crystal	case	functional	remark	initial-state gallium 1s core-electron binding energy minus its mean value in the film without defects [eV]	initial-state Ga 1s core-level binding energy shift relative to the same atom in the defect-free structure [eV]
a-InGaZnO4 (cooling rate 270 K/ps)	Ga atom (with a share of the trapped electrons; neighbours O at 1.81, 1.84, 1.84 and 1.93 Å; nearest metal In at 3.00 Å; 2.29 Å from the defect) at an O vacancy (charge 0; the missing O was bonded to 1 In, 1 Ga and 2 Zn; nearest metals In at 1.6 Å, Zn at 1.8 Å, Ga at 2.3 Å, Zn at 2.8 Å and Ga at 3.4 Å)	r2SCAN	not checked against measurements; a learned potential made the glass; with the core hole its sign may differ	0.08	0.32